Simulation summary

Compound; Space group; Method; Remark; Bulk elastic modulus [GPa]
Ag₁₂In₂Sn; #87; PET-OMat-S (machine-learned potential); -; 81
ordered CuCNSe₀.₅S₀.₅; #8; PET-OMAD-S (machine-learned potential); -; 49
ScPt₂Si; #63; hybrid DFT (HSE06); -; 190
Ni₃Ag₅; #65; SevenNet-l3i5 (machine-learned potential); -; 127
SrAs₂Se₃S; #1; DFT-PBEsol; -; 22
ZrIn₂Al; #139; DFT-PBEsol; -; 95
Lu₆Al₂N; #225; PET-OMAD-S (machine-learned potential); -; 72
SrCd₆Zn₂Ag₂; #38; PET-OMat-S (machine-learned potential); -; 50
NbCoNiAl; #216; PET-OMat-S (machine-learned potential); -; 188
ZnCdHg₄S₂Se₄; #8; PET-MAD-S 1.6+D3(BJ) (machine-learned potential); -; 54
Ba₆ScPbO₂; #225; vdW-DF; -; 32
ordered YCuGe₀.₅Sn₀.₅; #156; MACE-MPA-0 (machine-learned potential); -; 83
Li₂YLuS₄; #119; optB88-vdW; -; 59
La₂Y₂BiSb; #74; DFT-PBEsol; -; 59
Fr2BiF6; P-3m1; PET-MAD-S 1.6 (machine-learned potential); -; 55
Nb₃AsP₂; #43; MACE-MPA-0 (machine-learned potential); -; 203
Ag2In2STe3; C2; DFT-PBEsol; -; 47
CaCoSb₂; #129; PET-OMat-S (machine-learned potential); -; 51
La₄SbSe₂S; #74; DFT-PBEsol; -; 73
Ni₇GaAs₂; #139; DFT-PBEsol; -; 187
SrCo4RhP2; Immm; PET-OMat-S (machine-learned potential); -; 126
Ba₃In₂Ge₂; #71; DFT-PBEsol; -; 34
AgCuIn2Te2S2; Fmm2; PET-MAD-S 1.6 (machine-learned potential); -; 52
ordered In₀.₅Ga₀.₅S; #8; PET-OMat-S+D3(BJ) (machine-learned potential); doubtful: it relaxed to a cell whose proportions differ from the given one's by over 8%; 31
Cr₄SnS₈; #216; MACE-MPA-0 (machine-learned potential); -; 48
Pd₃PtSe₈; #148; DFT (r2SCAN); -; 96
V₂PdAg; #12; DFT (r2SCAN); -; 185
RuGeSi; P4/nmm; DFT-PBEsol; -; 166
Y₃RhGa₃Sn₂; #189; DFT-PBEsol; -; 81
Sc₂Pd₂Sn; #127; PET-OMAD-S (machine-learned potential); -; 105
TlTaF₆; #225; DFT-PBEsol; -; 15
RbK2OCl; P4/mbm; hybrid DFT (HSE06); -; 20